DFT results

Q: What does PET-OMat-S (machine-learned potential) give for HfNbV2C4 (hafnium niobium vanadium carbide) (P2/m)?
A: The B0 is 256 GPa.

Task: estimate the DFT-r2SCAN result for CdHgZn2S4 (cadmium mercury zinc sulfide) (Amm2).
Answer: lowest optical-branch frequency at the BZ center (negative for an imaginary mode) 27.77 1/cm, orientation-averaged phonon thermal conductivity at 300 K 3.530 W m⁻¹ K⁻¹ and direction-averaged lattice contribution to the thermal conductivity at 300 K with every element isotopically pure 3.646 W m⁻¹ K⁻¹

Q: What does WC give for HfTiSi (hafnium titanium silicide) (P4/nmm) (under uniaxial strain of +0.8% in the [110] direction)?
A: The density of states N(E) averaged over approximately EF ± 0.2 eV is 0.839 states/eV per atom.

Task: estimate the PET-OMAD-S (machine-learned potential) result for In3Ga3SbAs5 (Pmm2).
Answer: Debye temperature from elastic constants 249.3 K

Task: estimate the rVV10 result for H3OBr (R3m) (remark: doubtful: it relaxed to a cell whose proportions differ from the given one's by over 8%; without LO-TO splitting).
Answer: maximum zone-center phonon frequency (no LO-TO splitting) 2834 1/cm

Task: estimate the PET-OMat-S (machine-learned potential) result for MoNiGe (molybdenum nickel germanide) (Imma).
Answer: E_form -0.1 eV atom⁻¹

Task: estimate the DFT (LDA) result for AlB2N3 (Cm) (under 5 GPa).
Answer: V/N 8 Å3/atom

Q: What does DFT-r2SCAN give for Li4Hf2ZnIn5 (I4/mmm)?
A: The E_form is -0.3 eV atom⁻¹.

Q: What does DFT-HSE06 give for Ga2AlPSb2 (P3m1) (same cell size and shape as Ga2AlPAs2)?
A: The theoretical smallest direct gap is 1.080 eV.

Task: estimate the DFT-HSE06 result for GaAl4N2As3 (I-4m2) (same cell size and shape as GaAl4N2P3).
Answer: lowest optical-branch frequency at the BZ center (negative for an imaginary mode) 57.45 1/cm

Q: What does DFT-r2SCAN give for Li2B2STe2Se (C2)?
A: The ⟨dNN⟩ (Li site, 4-fold coordination) is 2.649 Å.

Q: What does HSEsol give for FrPtH2 (Cmcm)?
A: The V/N is 23 Å3/atom.

Task: estimate the DFT-PBEsol result for Ba5In intermetallic (P4/mmm) (ε_biax = -2.4% in the (100) plane).
Answer: lowest optical-branch frequency at the BZ center (negative for an imaginary mode) 24.68 1/cm

Task: estimate the DFT-r2SCAN result for PdTe5 (palladium telluride) (P2/m) ([100], [010] shear strain component = +1.8%).
Answer: mean NN distance 2.786 Å, shortest Te–X distance (X in the first shell) 2.712 Å and maximum first-shell Te–neighbour separation r_max 3.511 Å

Task: estimate the DFT-PBEsol result for Cu2AgAl3O6 (copper silver aluminum oxide) (C2/m).
Answer: G_Hill 76.71 GPa, Young's modulus E in the Hill approximation 201.1 GPa, highest zone-center phonon frequency of the computed cell 737.5 1/cm, ΔE_mix vs. R-3m CuAlO2 and R-3m AgAlO2 12.71 meV/atom, Poisson's ratio νH in the Hill approximation 0.311 and aggregate compressional wave velocity VP 7.095 km s⁻¹

Task: estimate the DFT-HSE06 result for Nb5Mo intermetallic (Cmmm) (under uniaxial strain of -3.6% in the [010] direction, other dimensions fixed) (remark: doubtful: differences from other cells or methods may come from unequal k-meshes, smearings or other settings).
Answer: lowest optical-branch frequency at the BZ center (negative for an imaginary mode) 124.1 1/cm

Task: estimate the DFT-r2SCAN result for In2AlN2As (P3m1).
Answer: lowest optical-branch frequency at the BZ center (negative for an imaginary mode) 26.06 1/cm

Task: estimate the DFT-HSE06 result for MgPb3Sn2S6 (P3m1).
Answer: theoretical smallest direct gap 0.495 eV and hole effective mass (harmonic mean over directions) 0.165 m_e

Q: What does DFT-PBEsol give for ZrNb2Mn intermetallic (Immm)?
A: The density of states N(E) averaged over approximately EF ± 0.2 eV is 0.801 states/eV per atom, the average electron speed at the Fermi level is 4.110 10⁵ m/s, the G_Hill is 51.45 GPa, the Young's modulus E in the Hill approximation is 140.4 GPa, the Poisson's ratio νH in the Hill approximation is 0.365 and the aggregate compressional wave velocity VP is 5.397 km s⁻¹.

Task: estimate the DFT-PBEsol result for chalcopyrite ZnGeP2 (I-42d).
Answer: theoretical bandgap energy 1.1 eV
In experiments on it, the band gap is 2.2 eV.

Task: estimate the DFT-r2SCAN result for AgZnAlTe3 (silver zinc aluminum telluride) (Cm).
Answer: E_form -0.5 eV atom⁻¹

Q: What does DFT-PBEsol give for paratellurite (tellurium(IV) oxide) (under uniaxial strain of +2.4% in the [100] direction)?
A: The ε(0) is 26.
Experiment gives unstrained TeO2 (P41212) a static permittivity of 23.4 (single crystal, 298 K).

Task: estimate the r2SCAN+SOC result for MgCu2SiSe4 (I-42m).
Answer: E_form -0.6 eV atom⁻¹

Q: What does DFT-PBEsol give for Ga2AlP2As (P-3m1) (under 6 GPa)?
A: The density of states N(E) averaged over approximately EF ± 0.2 eV is 0.403 states/eV per atom.

Task: estimate the DFT-r2SCAN result for Sr2HfPtO6 (strontium hafnium platinum oxide) (C2/m).
Answer: cell length a 9.822 Å, b-axis lattice constant 5.659 Å, c-axis lattice parameter 5.723 Å, calculated density 8.266 g cm⁻³, mean NN distance 2.117 Å and lattice parameter β (conventional cell) 125.5 deg

Task: estimate the DFT-PBEsol result for Cs3InP2 (cesium indium phosphide) (Ibam) (remark: doubtful).
Answer: average high-frequency dielectric constant 7.265 and mean long-wavelength refractive index 2.695

Q: What does DFT (LDA) give for Tl3TeCl (C2/m) (remark: doubtful: it includes the strain energy of another functional's geometry)?
A: The E_form is -0.4 eV atom⁻¹.

Task: estimate the DFT-r2SCAN result for PbMg2ZnSe4 (lead magnesium zinc selenide) (Pm).
Answer: V/N 27 Å3/atom

Q: What does vdW-DF-cx give for Lu3HfPd4 (Cm) (+1.6% uniaxial strain along [001])?
A: The density of states N(E) averaged over approximately EF ± 0.2 eV is 0.586 states/eV per atom.

Q: What does DFT-r2SCAN give for LuSeF (P4/nmm) (remark: without LO-TO splitting)?
A: The maximum zone-center phonon frequency (no LO-TO splitting) is 322 1/cm.

Task: estimate the PBEsol+D3(BJ) result for Mg2Cd3Se3Te2 (R3m) (under uniaxial strain of -3.6% in the [0001] direction).
Answer: theoretical bandgap energy 0.5 eV

Task: estimate the HISS result for MnCo3Ga4 (P4/mmm) (remark: doubtful).
Answer: V/N 14 Å3/atom